Simulation summary

($\bar{1}$11) facet of monoclinic HfO$_2$, bare before replacement of O by 2 F at 1.5 nm⁻², recoil ejection of HfF from the surface, kick along the outward normal to the group HfF as a whole with ligands that it shared with its neighbours, which has 6 Hf-O and 1 F-Hf bonds to the surface and whose Hf lies 1.93 Å below the highest atom, 1.31 nm² cell at 0 K, one trajectory after a recoil of 25.41 eV / r²SCAN molecular dynamics / net potential-energy increase ΔE$_p$ after 90.25 fs 10.42 eV / net potential-energy increase ΔE$_p$ after 108.13 fs 12.49 eV / net potential-energy increase ΔE$_p$ after 130.89 fs 14.69 eV / net potential-energy increase ΔE$_p$ after 155.18 fs 15.36 eV / net potential-energy increase ΔE$_p$ after 177.11 fs 17.59 eV / net potential-energy increase ΔE$_p$ after 205.31 fs 17.53 eV